formula & space group & case & method & computed width of the largest electronic gap close to E$_{F}$ [eV] & computed E$_{gap}$ (HOMO-LUMO) [eV] \\
\hline
Ag$_{3}$PSe$_{4}$ & Pmn2$_{1}$ & germanium-for-phosphorus substitution, 1/4 substitution & hybrid DFT (HSE06) & 1.384 & 0.000 \\